Ce3AlN (Pm-3m) by HISS → DOS near E$_F$ (about ±0.2 eV) 0.323 states/eV per atom, spin polarization near E$_F$ 1.02 %, maximum local spin moment 0.972 μ_B
SrLaAg2As2 (P-3m1) by DFT (r2SCAN) → DOS near E$_F$ (about ±0.2 eV) 0.355 states/eV per atom
HfInSeS (R3m) by vdW-DF → DOS near E$_F$ (about ±0.2 eV) 0.447 states/eV per atom, mean Fermi speed 4.942 10⁵ m/s
LaNiO$_2$ (P4/mmm), (001) in-plane biaxial strain of -0.8% by LDA+U → DOS near E$_F$ (about ±0.2 eV) 0.119 states/eV per atom, spin polarization near E$_F$ 38.23 %, maximum local spin moment 0.856 μ_B
YScZnAg (F$\bar{4}$3m) by rSCAN → DOS near E$_F$ (about ±0.2 eV) 0.737 states/eV per atom, mean Fermi speed 4.323 10⁵ m/s
hexagonal MoP, (0001) in-plane biaxial strain of +1.5% by WC → DOS near E$_F$ (about ±0.2 eV) 0.432 states/eV per atom, mean Fermi speed 5.729 10⁵ m/s, E$_{strained}$ − E$_{unstrained}$ 7.628 meV/atom, average of the two in-plane principal stresses (tension taken as positive) 5.389 GPa
Pt$_4$Pd$_3$In (I4/mmm), in the unit cell of Pt$_4$Pd$_3$Al by r2SCAN+D3(BJ)-ATM+SOC → DOS near E$_F$ (about ±0.2 eV) 1.060 states/eV per atom
TaNi (P4/mmm) by WC → DOS near E$_F$ (about ±0.2 eV) 0.942 states/eV per atom, mean Fermi speed 4.634 10⁵ m/s, isotropically averaged Drude plasma energy 6.631 eV, basal-plane Drude plasma energy ħω_p 6.741 eV, c-axis Drude plasma frequency 6.405 eV, orientation-averaged ρλ product 5.814 10⁻¹⁶ Ω m²
Pt$_2$In$_2$Sn (P$\bar{3}$m1) by LDA (VWN) → DOS near E$_F$ (about ±0.2 eV) 0.347 states/eV per atom
SnGe$_7$ (I$\bar{4}$2m) by optPBE-vdW → DOS near E$_F$ (about ±0.2 eV) 0.027 states/eV per atom
BaPtSi$_3$ (I4mm) by hybrid DFT (HSE06) → DOS near E$_F$ (about ±0.2 eV) 0.286 states/eV per atom
RuPt (P4/mmm) by HSEsol → DOS near E$_F$ (about ±0.2 eV) 1.007 states/eV per atom, mean Fermi speed 6.216 10⁵ m/s
B11 TiAu (P4/nmm) by HSE12 → DOS near E$_F$ (about ±0.2 eV) 0.353 states/eV per atom, mean Fermi speed 6.306 10⁵ m/s
PbSi$_3$ (C2/m) by DFT (PBEsol) → DOS near E$_F$ (about ±0.2 eV) 0.119 states/eV per atom
IrPt$_2$Cu (Pmmm) by optB88-vdW → DOS near E$_F$ (about ±0.2 eV) 1.175 states/eV per atom, mean Fermi speed 2.679 10⁵ m/s
Cu$_3$Sb (I4/mmm) by vdW-DF-cx → DOS near E$_F$ (about ±0.2 eV) 0.356 states/eV per atom, mean Fermi speed 8.794 10⁵ m/s
Ge$_5$C$_3$ (Cm), (001) in-plane biaxial strain of +1% by hybrid DFT (HSE06) → DOS near E$_F$ (about ±0.2 eV) 0.080 states/eV per atom, E$_{strained}$ − E$_{unstrained}$ 2.154 meV/atom, average of the two in-plane principal stresses (tension taken as positive) 1.610 GPa
CuZr$_2$N (R$\bar{3}$m) by HISS → DOS near E$_F$ (about ±0.2 eV) 0.305 states/eV per atom, mean Fermi speed 5.447 10⁵ m/s
NiAs-type SnCu (P63/mmc) by r2SCAN+SOC → DOS near E$_F$ (about ±0.2 eV) 0.319 states/eV per atom, mean Fermi speed 11.75 10⁵ m/s
Ti$_2$Ga (P$\bar{6}$2m) by optPBE-vdW → DOS near E$_F$ (about ±0.2 eV) 0.832 states/eV per atom
AgRu$_7$ (P4/mmm), in the unit cell of AgCu$_7$ by OFR2 → DOS near E$_F$ (about ±0.2 eV) 0.835 states/eV per atom
WRh$_2$Cu (Pmmm) by hybrid DFT (HSE06) → DOS near E$_F$ (about ±0.2 eV) 0.390 states/eV per atom, mean Fermi speed 7.583 10⁵ m/s, shear modulus (VRH average) 123.4 GPa, Hill-averaged Young's modulus 320.8 GPa, VRH Poisson's ratio 0.299, polycrystalline P-wave velocity 5.585 km/s
Nb$_5$In$_3$ (Cmmm) by optB88-vdW → DOS near E$_F$ (about ±0.2 eV) 0.648 states/eV per atom
B33 ZrPd by SOGGA → DOS near E$_F$ (about ±0.2 eV) 0.771 states/eV per atom, mean Fermi speed 2.519 10⁵ m/s
AuAg$_2$Sn (P3m1) by DFT (r2SCAN) → DOS near E$_F$ (about ±0.2 eV) 0.301 states/eV per atom, mean Fermi speed 11.13 10⁵ m/s, C$_{11}$ 101.2 GPa, C$_{12}$ 79.68 GPa, C$_{13}$ 68.91 GPa, C$_{33}$ 122.5 GPa
Hf$_2$NbMo$_3$ (R$\bar{3}$m) by LAK → DOS near E$_F$ (about ±0.2 eV) 0.596 states/eV per atom
cubic BaFeO3 (Pm-3m) by r2SCAN+SOC → DOS near E$_F$ (about ±0.2 eV) 0.138 states/eV per atom, maximum local spin moment 3.444 μ_B, maximum absolute m$_{orb}$ over all atomic sites 0.016 μ_B
CaPt2BP (I4mm), on the lattice of CaCo2BP by r2SCAN+rVV10 → DOS near E$_F$ (about ±0.2 eV) 0.289 states/eV per atom
PtIr$_2$Cu$_3$ (P$\bar{6}$m2), (0001) in-plane biaxial strain of +0.75% by HSE03 → DOS near E$_F$ (about ±0.2 eV) 0.693 states/eV per atom, E$_{strained}$ − E$_{unstrained}$ 2.624 meV/atom, average of the two in-plane principal stresses (tension taken as positive) 3.900 GPa
Mg3CdCu2 (P4/mmm) by AM05 → DOS near E$_F$ (about ±0.2 eV) 0.287 states/eV per atom
A15-type V$_3$Ge, sheared by +3.6% between the [001] and [110] axes by DFT (PBEsol) → DOS near E$_F$ (about ±0.2 eV) 1.467 states/eV per atom, E$_{strained}$ − E$_{unstrained}$ 1.738 meV/atom, shear stress 1.826 GPa
ZrCo2P2 (I4/mmm) by DFT (PBEsol) → DOS near E$_F$ (about ±0.2 eV) 0.481 states/eV per atom, spin polarization near E$_F$ 2.85 %, shear modulus (VRH average) 111.8 GPa, Hill-averaged Young's modulus 285.9 GPa, C$_{11}$ 372.3 GPa, C$_{12}$ 105.2 GPa